Simulation summary

With SOGGA, we obtain for WBaO4 (P2_1/m) (remark: doubtful: it includes the strain energy of another functional's geometry) a formation energy per atom of -2.58 eV atom⁻¹. As measured, WBaO4 (I41/a) has a formation enthalpy of -1703 kJ/mol (298 K). With HSE06, we obtain for Sc3CP (Cmcm) (remark: doubtful: it includes the strain energy of another functional's geometry) a formation energy per atom of -1.05 eV atom⁻¹. With PBEsol, we obtain for IrCoY7Te2 (Cm) a formation energy per atom of -0.78 eV atom⁻¹. With SG4, we obtain for cubic TiS2 (Fd-3m) a formation energy per atom of -1.28 eV atom⁻¹. When TiS2 (hexagonal, P-3m1) is measured, the formation enthalpy is -407.1 kJ/mol (298 K). Calculations on a nanosheet of ScTe3 (Cmcm) (1 layer thick) with PET-OMat-S (machine-learned potential) (remark: doubtful: it includes the strain energy of another functional's geometry) yield a formation energy per atom of -0.70 eV atom⁻¹. Calculations on AgZnRh4Sc2B (I4mm) with HSE06 yield a formation energy per atom of -0.83 eV atom⁻¹. With LDA, we obtain for CdCaBaAs2 (Cmc2_1) (remark: doubtful: it includes the strain energy of another functional's geometry) a formation energy per atom of -1.02 eV atom⁻¹. With HSE06, we obtain for Cd5OS4 (I-4m2) a formation energy per atom of -0.80 eV atom⁻¹. With HSE06, we obtain for Zr7HfC4N (R3m) a formation energy per atom of -1.02 eV atom⁻¹. With PET-OMat-S (machine-learned potential), we obtain for MnFe2Ni (I4/mmm) a formation energy per atom of 0.00 eV atom⁻¹. Calculations on Cs2PdHgCl6 (I4/mmm) with LDA (remark: doubtful: it includes the strain energy of another functional's geometry) yield a formation energy per atom of -1.32 eV atom⁻¹. With PET-OMat-S (machine-learned potential), we obtain for Sn3Si3C4Ge2 (Cm) a formation energy per atom of 0.52 eV atom⁻¹. With r2SCAN, we obtain for V7Ge (I4/mmm) a formation energy per atom of -0.15 eV atom⁻¹. Calculations on Al2RhFe (P4/mmm) with MACE-MPA-0 (machine-learned potential) yield a formation energy per atom of -0.73 eV atom⁻¹. Calculations on IrCs3H6 (Fm-3m) with r2SCAN yield a formation energy per atom of -0.44 eV atom⁻¹. With r2SCAN+SOC, we obtain for SnPd2BaSb (P4/nmm) (remark: doubtful: it includes the strain energy of another functional's geometry) a formation energy per atom of -0.83 eV atom⁻¹.